[PBE+U] GdCdBi2 [No. 191]: heat of formation = -0.3 eV/atom
[PBE+U] KAgV2O6 [No. 15]: heat of formation = -2.1 eV/atom
[r²SCAN] CuIrNiAl [No. 160] (remark: doubtful: it includes the strain energy of another functional's geometry): heat of formation = -0.2 eV/atom
[RPBE] CoCuGe2 [No. 58]: heat of formation = 0.0 eV/atom
[PBE+U] LiPbCr2F9 [C2/c]: heat of formation = -3.0 eV/atom
[LDA] Ca6SnPbO2 [Fm-3m] (remark: doubtful: it includes the strain energy of another functional's geometry): heat of formation = -1.8 eV/atom
[GGA-PBE] TiTaC2 [No. 166]: heat of formation = -0.8 eV/atom
[GGA-PBEsol] Pb2LaNbO6 [No. 12] (remark: doubtful: it includes the strain energy of another functional's geometry): heat of formation = -2.3 eV/atom